Relaxed structures from a DFT study of Se on As's site at the As core of the 30° Shockley partial in GaAs (F-43m)

They can include metastable forms and reference structures, such as a clean host or a free molecule. Learned potentials proposed many of the starting structures, and made any amorphous part.

The defect in the dipole's cell (As287Ga288Se, charge -1), relaxed in r2SCAN:
576
Lattice="21.4436 -19.6645 0.9696 20.3312 19.6645 -0.8532 0 0 16.0337" pbc="T T T"
As 12.495 9.403 -0.365
Ga 28.729 10.251 -0.279
As 17.191 6.128 -0.188
As 24.155 6.128 -0.153
Ga 19.512 6.94 -0.154
Ga 26.46 6.949 -0.204
As 19.492 9.395 -0.165
As 26.433 9.402 -0.205
Ga 14.829 10.213 -0.237
Ga 21.809 10.213 -0.156
As 14.857 12.674 -0.208
Ga 17.249 3.674 -0.122
Ga 24.219 3.675 -0.101
As 21.818 12.668 -0.119
Ga 17.189 13.487 -0.132
Ga 24.131 13.491 -0.141
As 24.168 15.946 -0.067
As 17.254 15.942 -0.046
Ga 19.586 16.776 -0.018
As 12.828 -0.431 0.135
Ga 15.113 0.401 0.07
Ga 26.861 -2.857 0.233
Ga 12.943 -2.884 0.286
As 31.644 -3.585 0.392
Ga 10.704 -6.173 0.511
Ga 31.625 -6.068 0.491
As 10.675 -3.737 0.545
As 8.394 -6.976 0.612
Ga 6.146 -2.885 0.747
Ga 34 -2.807 0.86
As 6.29 -0.424 0.881
Ga 4.013 0.421 0.968
As 41.218 -0.425 1.097
Ga 38.932 0.412 1.159
As 4.233 2.878 1.204
As 34.161 -0.365 1.279
Ga 6.588 3.681 1.268
As 6.641 6.143 1.357
Ga 34.489 3.749 1.506
As 34.527 6.19 1.536
Ga 8.986 6.928 1.545
Ga 11.329 10.253 1.612
As 11.39 2.779 1.674
As 32.189 2.997 1.674
As 13.679 6.111 1.717
Ga 29.909 7.004 1.673
As 29.893 9.443 1.697
Ga 13.712 3.643 1.794
Ga 27.679 3.682 1.848
As 27.623 6.139 1.79
Ga 16.006 6.935 1.801
As 15.998 9.395 1.781
As 22.965 9.393 1.844
Ga 18.324 10.211 1.836
Ga 25.274 10.212 1.81
As 25.272 12.662 1.848
As 18.432 2.856 1.902
As 25.382 2.858 1.907
Ga 20.742 3.671 1.914
As 20.68 6.124 1.858
Ga 22.992 6.94 1.852
As 18.342 12.668 1.874
Ga 20.663 13.489 1.894
As 23.221 -0.419 2.041
As 30.043 -0.407 1.952
Ga 18.576 0.405 2.044
Ga 25.52 0.404 2.004
As 20.715 15.945 1.978
Ga 23.035 16.782 1.962
As 16.287 -0.419 2.082
Ga 11.536 0.332 2.105
As 18.731 -16.789 2.209
Ga 21.044 -15.959 2.176
As 21.044 -3.685 2.184
Ga 16.397 -2.871 2.206
Ga 23.355 -2.87 2.186
As 21.108 -13.503 2.25
Ga 16.499 -12.668 2.312
Ga 23.429 -12.684 2.259
As 16.504 -10.219 2.334
As 23.452 -10.228 2.286
Ga 18.812 -9.404 2.289
Ga 25.777 -9.415 2.328
As 18.791 -6.953 2.27
As 25.769 -6.957 2.302
Ga 14.156 -6.146 2.346
Ga 21.102 -6.138 2.253
As 14.104 -3.697 2.292
As 28.053 -3.678 2.28
Ga 30.373 -2.82 2.317
Ga 28.095 -6.135 2.373
Ga 32.169 0.657 2.375
As 30.451 -10.258 2.475
Ga 11.877 -9.428 2.456
As 11.863 -6.989 2.486
As 32.794 -6.934 2.531
Ga 7.244 -6.177 2.64
Ga 9.539 -2.861 2.59
As 7.262 -3.739 2.713
Ga 35.136 -6.15 2.754
As 35.191 -3.692 2.842
Ga 37.547 -2.89 2.937
Ga 7.497 0.401 2.894
As 2.849 -0.417 2.958
Ga 0.562 0.418 3.018
As 37.788 -0.437 3.146
Ga 35.506 0.366 3.244
As 9.635 -0.556 3.29
As 7.753 2.846 3.277
As 35.616 2.856 3.46
Ga 10.135 3.581 3.592
As 10.156 6.071 3.583
Ga 33.38 6.995 3.558
As 12.493 9.402 3.643
Ga 31.083 3.851 3.689
As 31.05 6.265 3.68
Ga 12.485 6.925 3.691
Ga 28.736 10.224 3.726
As 14.932 2.834 3.833
As 28.841 2.863 3.84
As 17.19 6.124 3.819
Ga 26.464 6.948 3.801
As 19.49 9.393 3.842
As 26.432 9.397 3.801
Ga 14.825 10.217 3.772
As 14.847 12.681 3.803
As 21.917 2.853 3.928
Ga 17.245 3.669 3.885
Ga 24.218 3.671 3.905
As 24.159 6.124 3.853
Ga 19.51 6.938 3.854
Ga 21.807 10.211 3.851
As 21.815 12.666 3.888
Ga 17.18 13.488 3.88
Ga 24.128 13.49 3.865
As 24.167 15.945 3.943
As 19.765 -0.417 4.05
Ga 22.058 0.401 4.033
Ga 28.913 0.382 3.976
As 17.235 15.944 3.974
Ga 19.564 16.777 3.995
As 12.85 -0.441 4.134
As 26.629 -0.421 4.052
Ga 15.127 0.385 4.086
As 22.185 -16.784 4.172
Ga 17.578 -15.964 4.231
Ga 24.516 -15.956 4.183
As 17.576 -3.69 4.208
As 24.532 -3.691 4.215
Ga 19.876 -2.869 4.177
Ga 26.849 -2.865 4.248
As 17.64 -13.505 4.298
As 24.586 -13.499 4.264
Ga 19.951 -12.684 4.263
Ga 26.921 -12.689 4.325
As 19.967 -10.227 4.29
As 26.952 -10.225 4.346
Ga 15.349 -9.409 4.349
Ga 22.284 -9.411 4.287
As 15.329 -6.963 4.335
As 22.268 -6.956 4.267
Ga 17.631 -6.141 4.276
Ga 24.588 -6.145 4.291
Ga 12.95 -2.886 4.311
As 13.048 -10.235 4.433
As 29.299 -6.933 4.404
As 31.659 -3.583 4.397
Ga 29.286 -9.408 4.453
Ga 10.715 -6.208 4.524
Ga 31.63 -6.067 4.496
As 10.687 -3.782 4.537
As 8.399 -7.001 4.616
Ga 6.144 -2.876 4.74
Ga 34.04 -2.845 4.853
As 6.263 -0.41 4.871
Ga 32.254 0.652 4.859
Ga 3.995 0.425 4.985
As 41.16 -0.421 5.121
Ga 38.87 0.413 5.198
As 4.225 2.882 5.214
As 34.376 -0.431 5.275
Ga 6.58 3.689 5.269
As 6.637 6.148 5.371
Ga 34.51 3.753 5.484
As 34.535 6.193 5.543
Ga 8.983 6.928 5.548
As 32.227 2.976 5.638
Ga 11.327 10.254 5.619
As 11.376 2.766 5.675
As 13.674 6.101 5.722
Ga 29.903 7.004 5.713
As 29.893 9.437 5.72
Ga 13.71 3.631 5.793
Ga 27.67 3.683 5.827
As 27.617 6.138 5.799
Ga 16.003 6.929 5.806
As 15.995 9.39 5.786
Ga 18.322 10.205 5.843
Ga 25.271 10.2 5.816
As 30.242 -0.35 5.946
As 18.441 2.855 5.906
As 25.375 2.855 5.916
Ga 20.748 3.671 5.921
As 20.683 6.124 5.864
Ga 22.994 6.936 5.856
As 22.962 9.388 5.851
As 25.262 12.648 5.853
As 18.34 12.661 5.879
Ga 20.659 13.484 5.9
Ga 18.619 0.406 6.045
Ga 25.483 0.402 6.042
As 20.706 15.94 5.98
Ga 23.019 16.779 5.961
As 16.346 -0.427 6.07
As 23.196 -0.423 6.067
Ga 11.622 0.335 6.134
As 18.714 -16.787 6.221
Ga 21.031 -15.956 6.187
As 21.042 -3.687 6.197
Ga 16.423 -2.879 6.211
Ga 23.351 -2.873 6.199
As 21.102 -13.5 6.26
Ga 16.505 -12.666 6.318
Ga 23.423 -12.678 6.268
As 16.505 -10.218 6.345
As 23.451 -10.221 6.295
Ga 18.813 -9.405 6.3
Ga 25.778 -9.407 6.339
As 18.791 -6.954 6.284
As 25.776 -6.948 6.311
Ga 21.101 -6.139 6.265
As 14.138 -3.723 6.286
As 28.075 -3.658 6.285
Ga 30.401 -2.783 6.316
Ga 14.174 -6.17 6.352
Ga 28.105 -6.12 6.38
As 30.449 -10.259 6.484
Ga 11.89 -9.472 6.46
As 11.893 -7.047 6.472
As 32.79 -6.933 6.542
Ga 7.234 -6.205 6.635
Ga 9.549 -3.032 6.595
As 7.234 -3.767 6.712
Ga 35.13 -6.148 6.774
As 35.174 -3.689 6.878
Ga 7.333 0.414 6.929
Ga 37.525 -2.877 6.958
As 2.812 -0.419 6.952
Ga 0.543 0.423 7.013
As 9.518 -0.629 7.177
As 37.705 -0.417 7.199
Ga 35.41 0.446 7.333
As 7.753 2.839 7.281
As 35.597 2.904 7.483
Ga 10.148 3.584 7.598
As 10.154 6.071 7.589
Ga 33.378 6.98 7.575
As 12.493 9.402 7.649
Ga 31.084 3.728 7.677
As 31.071 6.179 7.681
Ga 12.486 6.925 7.695
Ga 28.727 10.228 7.733
As 14.946 2.843 7.834
As 28.812 2.885 7.839
As 17.194 6.128 7.825
Ga 26.459 6.939 7.812
As 26.429 9.39 7.81
Ga 14.827 10.212 7.779
As 14.853 12.673 7.809
Ga 28.998 0.441 7.911
As 21.916 2.852 7.94
Ga 17.257 3.675 7.887
Ga 24.219 3.672 7.916
As 24.153 6.124 7.863
Ga 19.514 6.94 7.861
As 19.489 9.393 7.851
Ga 21.806 10.208 7.859
As 21.808 12.662 7.896
Ga 17.185 13.485 7.885
Ga 24.119 13.481 7.869
As 24.142 15.934 7.944
As 26.698 -0.409 8.031
As 17.244 15.941 7.972
Ga 19.573 16.776 8.002
As 12.956 -0.463 8.085
As 19.75 -0.418 8.08
Ga 15.204 0.401 8.051
Ga 22.042 0.4 8.06
As 22.18 -16.781 8.178
Ga 17.577 -15.958 8.248
Ga 24.509 -15.948 8.188
As 17.576 -3.693 8.227
As 24.541 -3.684 8.223
Ga 19.876 -2.87 8.192
Ga 26.86 -2.857 8.25
As 17.638 -13.5 8.311
As 24.582 -13.494 8.272
Ga 19.949 -12.681 8.275
Ga 26.918 -12.688 8.336
As 19.969 -10.225 8.301
Ga 22.285 -9.408 8.298
As 22.272 -6.953 8.277
Ga 17.629 -6.144 8.291
Ga 24.592 -6.139 8.299
Ga 12.992 -2.917 8.291
As 26.95 -10.225 8.357
Ga 15.345 -9.419 8.363
As 15.327 -6.97 8.354
As 29.295 -6.934 8.414
As 31.643 -3.584 8.409
As 13.041 -10.243 8.461
Ga 29.284 -9.409 8.461
Ga 10.738 -6.305 8.495
Ga 31.624 -6.066 8.508
As 10.761 -3.899 8.491
As 8.397 -7.004 8.616
Ga 6.11 -2.899 8.734
Ga 34 -2.806 8.877
As 6.141 -0.427 8.881
Ga 3.902 0.441 8.988
As 41.194 -0.425 9.131
Ga 38.915 0.413 9.185
As 4.217 2.885 9.219
As 34.165 -0.364 9.298
Ga 6.585 3.678 9.276
As 6.637 6.14 9.381
Ga 34.489 3.748 9.53
As 34.528 6.189 9.566
Ga 8.983 6.925 9.557
Ga 11.328 10.251 9.627
As 9.575 -0.625 9.738
As 11.428 2.805 9.671
As 32.189 2.997 9.694
As 13.689 6.126 9.727
Ga 29.909 6.999 9.691
As 29.894 9.438 9.715
Ga 13.744 3.667 9.796
As 27.622 6.137 9.809
Ga 16.017 6.943 9.814
As 16.001 9.4 9.797
Ga 25.274 10.206 9.822
As 18.435 2.856 9.917
As 25.382 2.857 9.925
Ga 20.745 3.671 9.93
Ga 27.679 3.681 9.867
As 20.681 6.124 9.874
Ga 22.993 6.938 9.868
As 22.964 9.391 9.859
Ga 18.327 10.212 9.853
As 18.341 12.669 9.891
As 25.268 12.656 9.855
Ga 20.662 13.488 9.911
As 30.044 -0.407 9.97
Ga 11.764 0.384 10.017
Ga 25.52 0.404 10.026
As 20.709 15.943 9.995
Ga 23.026 16.776 9.975
As 16.297 -0.42 10.103
As 23.221 -0.419 10.068
Ga 18.587 0.407 10.072
As 18.723 -16.788 10.229
Ga 21.035 -15.955 10.196
As 21.046 -3.685 10.209
Ga 16.417 -2.873 10.226
Ga 23.357 -2.87 10.208
As 21.104 -13.5 10.27
Ga 16.5 -12.669 10.333
Ga 23.424 -12.68 10.28
As 23.449 -10.224 10.306
Ga 18.813 -9.406 10.311
Ga 25.775 -9.412 10.349
As 18.793 -6.954 10.296
As 25.768 -6.955 10.321
Ga 21.104 -6.138 10.275
As 14.128 -3.713 10.307
As 28.052 -3.677 10.298
Ga 30.373 -2.82 10.335
As 16.505 -10.22 10.359
Ga 14.165 -6.163 10.365
Ga 28.094 -6.134 10.391
Ga 9.56 -3.001 10.41
Ga 32.171 0.656 10.394
As 30.449 -10.261 10.492
Ga 11.883 -9.447 10.487
As 11.873 -7.01 10.514
As 32.793 -6.935 10.548
Ga 7.242 -6.195 10.636
As 7.255 -3.753 10.688
Ga 35.135 -6.151 10.772
Ga 7.504 0.403 10.76
As 35.189 -3.693 10.86
Ga 37.545 -2.891 10.958
As 2.818 -0.423 10.991
Ga 0.539 0.421 11.054
As 37.785 -0.438 11.175
Ga 35.504 0.364 11.269
As 7.799 2.822 11.27
As 35.616 2.853 11.482
Ga 10.173 3.587 11.598
As 10.164 6.073 11.595
Ga 33.377 7.004 11.589
Ga 31.084 3.853 11.708
As 31.05 6.268 11.701
Ga 12.494 6.929 11.705
As 12.496 9.405 11.659
Ga 28.739 10.232 11.74
As 14.932 2.853 11.847
As 17.192 6.127 11.836
Ga 26.465 6.953 11.818
As 26.435 9.404 11.817
Ga 14.828 10.219 11.789
As 14.849 12.683 11.821
As 21.915 2.854 11.947
As 28.842 2.865 11.859
Ga 17.253 3.672 11.901
Ga 24.218 3.673 11.924
As 24.16 6.127 11.871
Ga 19.513 6.94 11.871
As 19.493 9.395 11.859
Ga 21.81 10.213 11.868
As 21.821 12.669 11.903
Ga 17.183 13.489 11.899
Ga 24.136 13.49 11.877
As 24.18 15.947 11.947
Ga 28.915 0.384 11.995
As 17.239 15.944 11.993
Ga 19.57 16.776 12.017
As 12.793 -0.446 12.106
As 19.753 -0.415 12.084
As 26.631 -0.42 12.072
Ga 15.094 0.407 12.072
Ga 22.051 0.403 12.06
As 22.182 -16.782 12.19
Ga 24.514 -15.953 12.201
As 17.573 -3.686 12.237
As 24.534 -3.69 12.235
Ga 19.875 -2.867 12.201
Ga 17.576 -15.964 12.252
As 17.64 -13.506 12.32
As 24.584 -13.498 12.284
Ga 19.95 -12.684 12.284
Ga 26.92 -12.691 12.346
As 19.968 -10.228 12.311
Ga 22.284 -9.411 12.307
As 22.269 -6.956 12.287
Ga 17.629 -6.138 12.299
Ga 24.588 -6.143 12.31
Ga 12.956 -2.895 12.297
Ga 26.851 -2.865 12.267
As 26.952 -10.227 12.364
Ga 15.348 -9.405 12.373
As 15.325 -6.958 12.365
As 29.299 -6.935 12.42
As 31.659 -3.584 12.414
As 13.044 -10.222 12.475
Ga 29.287 -9.41 12.47
Ga 10.689 -6.153 12.502
Ga 31.63 -6.068 12.514
As 10.658 -3.687 12.481
As 8.392 -6.986 12.625
Ga 6.164 -2.892 12.733
As 6.38 -0.429 12.816
Ga 34.039 -2.847 12.871
Ga 32.253 0.652 12.878
Ga 4.07 0.416 12.951
As 41.163 -0.424 13.158
Ga 38.873 0.413 13.227
As 4.249 2.873 13.218
As 34.373 -0.433 13.296
Ga 6.606 3.666 13.276
As 6.649 6.132 13.379
Ga 34.51 3.754 13.503
As 34.536 6.194 13.564
Ga 8.99 6.925 13.565
Ga 11.329 10.253 13.637
As 11.391 2.806 13.699
As 32.227 2.977 13.656
As 13.68 6.117 13.741
Ga 29.904 7.018 13.731
As 29.89 9.456 13.74
Ga 13.729 3.654 13.818
Ga 27.671 3.69 13.845
As 27.619 6.146 13.817
Ga 16.011 6.936 13.824
As 16 9.396 13.803
Ga 25.277 10.211 13.834
As 18.433 2.857 13.928
As 25.376 2.859 13.934
Ga 20.745 3.671 13.94
As 20.682 6.125 13.883
Ga 22.995 6.94 13.874
As 22.966 9.394 13.868
Ga 18.327 10.209 13.861
As 18.349 12.666 13.896
As 25.271 12.663 13.87
Ga 20.67 13.489 13.917
As 30.242 -0.35 13.964
As 20.729 15.945 13.996
Ga 23.051 16.782 13.978
As 16.264 -0.414 14.095
As 23.196 -0.421 14.085
Ga 11.698 0.401 14.117
Ga 18.566 0.406 14.064
Ga 25.485 0.405 14.059
As 18.718 -16.788 14.241
Ga 21.035 -15.958 14.207
As 21.041 -3.686 14.218
Ga 16.397 -2.866 14.228
Ga 23.351 -2.872 14.217
As 21.104 -13.502 14.28
Ga 16.505 -12.664 14.337
Ga 23.425 -12.68 14.289
As 23.453 -10.223 14.314
Ga 18.814 -9.404 14.319
As 18.79 -6.952 14.303
As 25.778 -6.948 14.328
Ga 21.101 -6.138 14.284
As 14.103 -3.695 14.311
As 28.077 -3.659 14.302
Ga 30.402 -2.784 14.333
As 16.506 -10.216 14.366
Ga 25.779 -9.407 14.356
Ga 14.153 -6.146 14.369
Ga 28.106 -6.121 14.397
As 30.452 -10.261 14.499
Ga 11.869 -9.403 14.481
As 11.846 -6.953 14.498
As 32.791 -6.934 14.559
Ga 9.54 -2.998 14.57
Ga 7.244 -6.187 14.656
As 7.237 -3.741 14.727
Ga 35.131 -6.149 14.792
As 35.176 -3.69 14.895
Se 9.6 -0.583 14.919
Ga 7.396 0.427 14.906
Ga 37.528 -2.879 14.976
As 2.898 -0.417 14.953
Ga 0.603 0.417 15.024
As 37.703 -0.419 15.22
As 7.778 2.843 15.299
Ga 35.41 0.444 15.352
As 35.6 2.902 15.498
Ga 10.163 3.591 15.646
As 10.156 6.076 15.607
Ga 33.372 6.997 15.584
Ga 31.084 3.733 15.692
As 31.07 6.185 15.696
Ga 12.488 6.927 15.72
Ga 28.999 0.443 15.927
As 14.932 2.848 15.863
As 28.813 2.888 15.855
As 26.7 -0.409 16.046
As 21.915 2.854 15.957
As 19.733 -0.417 16.084
Ga 22.03 0.401 16.069
As 22.198 -16.785 16.191
Ga 24.529 -15.962 16.203
As 17.56 -3.686 16.239
As 24.543 -3.684 16.238
Ga 19.863 -2.868 16.206
Ga 17.579 -15.959 16.265
As 17.64 -13.501 16.327
As 24.592 -13.503 16.285
Ga 19.951 -12.682 16.292
Ga 26.926 -12.694 16.346
As 19.971 -10.226 16.317
Ga 22.287 -9.409 16.314
As 22.274 -6.954 16.293
Ga 17.62 -6.138 16.303
Ga 24.594 -6.139 16.315
As 26.953 -10.229 16.369
Ga 15.34 -9.406 16.377
As 15.314 -6.956 16.366
As 29.296 -6.936 16.43
As 13.032 -10.22 16.463
Ga 29.286 -9.411 16.477
